First-principles data

Task: estimate the PBEsol result for ZnInPS (R3m).
Answer: m_h* (harmonic average over directions) 0.204 m_e, Voigt–Reuss–Hill shear modulus 31.12 GPa, polycrystalline Young's modulus (Hill) 81.04 GPa, single-crystal elastic constant C11 116.0 GPa and single-crystal elastic constant C12 46.35 GPa

Q: What does LDA give for Li4 Pb1 Sb2 (R3̄m)?
A: The m_h* (harmonic average over directions) is 0.412 m_e.

Task: estimate the rev-vdW-DF2 result for Cs1 H1 Se1 (I4mm) (remark: doubtful).
Answer: m_h* (harmonic average over directions) 1.127 m_e

Task: estimate the r2SCAN result for Na2MgBrClI2 (Immm).
Answer: m_h* (harmonic average over directions) 1.088 m_e

Task: estimate the OFR2 result for half-Heusler TiCoAs (F-43m) (remark: doubtful).
Answer: m_h* (harmonic average over directions) 0.694 m_e

Task: estimate the r2SCAN+D3(BJ) result for Hf2 S10 Sn3 (P3̄m1).
Answer: m_h* (harmonic average over directions) 1.027 m_e

Task: estimate the PBEsol result for Ag3 F1 O4 S1 (P4̄3m).
Answer: m_h* (harmonic average over directions) 1.321 m_e, Voigt–Reuss–Hill shear modulus 3.46 GPa, polycrystalline Young's modulus (Hill) 10.22 GPa, single-crystal elastic constant C11 79.67 GPa and single-crystal elastic constant C12 71.72 GPa

Task: estimate the MN15-L result for H6 Sn1 Sr1 (Fm3̄m) (remark: doubtful).
Answer: m_h* (harmonic average over directions) 1.169 m_e

Task: estimate the LDA result for Ca1 In2 O4 (P2₁/m).
Answer: m_h* (harmonic average over directions) 1.813 m_e

Task: estimate the r2SCAN result for O2 Rb2 Zn1 (I4/mmm).
Answer: m_h* (harmonic average over directions) 2.251 m_e

Q: What does r2SCAN give for KTaP2 (I-42d)?
A: The m_h* (harmonic average over directions) is 0.613 m_e.

Task: estimate the LDA result for Pb4Cd2Se3S3 (C2) (remark: doubtful: the gap is so narrow that the bands may be inverted).
Answer: m_h* (harmonic average over directions) 0.231 m_e